| crystal | case | functional | remark | result |
|---|---|---|---|---|
| m-ZrO2(010) with TiN(001) top and bottom electrodes | model's 13 N atoms bonded to five Ti and one Zr in the electrode in a stack | PBEsol on r²SCAN geometries | atoms' shifts narrowly missed their lab check; one small model of the interface; the stack has a lower, rebuilt form; the stack's own moments are left out | mean initial-state N 1s binding-energy shift (relative to the mean line inside the electrode) 0.02 eV; lowest initial-state N 1s binding-energy shift (relative to the mean line inside the electrode) -0.18 eV; highest initial-state N 1s binding-energy shift (relative to the mean line inside the electrode) 0.22 eV |
| monoclinic HfO2(010) between TiN(001) electrodes with 3.7 more O per nm² | model's 36 N atoms bonded to six Ti in the electrode in a stack | PBEsol on r²SCAN geometries | atoms' shifts narrowly missed their lab check; one small model of the interface | mean initial-state N 1s binding-energy shift (relative to the mean line inside the electrode) -0.05 eV; lowest initial-state N 1s binding-energy shift (relative to the mean line inside the electrode) -0.21 eV; highest initial-state N 1s binding-energy shift (relative to the mean line inside the electrode) 0.02 eV |
| Si3N4 on GaN(1-100) | model's 12 N atoms bonded to two Si and one H in the amorphous Si3N4 in a stack | PBEsol on HSE06 geometries | atoms' shifts narrowly missed their lab check; one small model of the interface; includes this model's interface dipole | mean initial-state N 1s binding-energy shift (relative to the mean line inside the GaN) -1.26 eV; lowest initial-state N 1s binding-energy shift (relative to the mean line inside the GaN) -1.77 eV; highest initial-state N 1s binding-energy shift (relative to the mean line inside the GaN) -0.42 eV |